First-principles data

Ca2AcNbN4 (calcium actinium niobium nitride) (space group Pmn2_1, no. 31) by r²SCAN -> electron effective mass along c 0.57 m₀, electron effective mass along the a axis 0.61 m₀, b-axis electron effective mass 1.4 m₀
RuZn3 (space group I4/mmm) by r²SCAN -> shortest Ru–Zn bond length 2.59 angstrom, nearest-neighbour Zn–Zn distance 2.59 angstrom
LiLaOSe (space group P4/nmm, no. 129) by r²SCAN -> m* of holes parallel to the (001) plane 0.70 m₀, c-axis hole effective mass 1.8 m₀
intermetallic CaAu2Zn2 (space group P4/nmm, no. 129) by r²SCAN -> ΔHf -0.52 eV atom⁻¹
intermetallic Ca8PtZn2 (space group Cm, no. 8) by r²SCAN -> shortest Ca–Pt bond length 2.97 angstrom, shortest Ca–Zn bond length 3.02 angstrom
Sr2Pt4AuSb3 (strontium platinum gold antimonide) (space group P-4m2, no. 115) by r²SCAN -> unscreened plasma energy of the conduction electrons 4.40 eV, minimum Drude plasma frequency over polarization directions 3.37 eV, lowest plasmon energy 13.05 eV, solar absorptivity of the opaque material 46 %, T_lum (film thickness 10 nm) 28 %, width of the photon-energy range with hyperbolic dispersion 0.00 eV
Tl3Zn2PdF9 (thallium zinc palladium fluoride) (space group P-3m1, no. 164) by r²SCAN -> average Bader charge of Tl 0.89 e, average Bader charge of Zn 1.52 e, average Bader charge of Pd 1.29 e, average Bader charge of F -0.78 e
Sc6As2TeS3 (space group C2/m, no. 12) by r²SCAN -> average Bader volume per Sc atom 11.2 Å^3, average Bader volume per As atom 29.7 Å^3, average Bader volume per Te atom 33.7 Å^3, average Bader volume per S atom 26.1 Å^3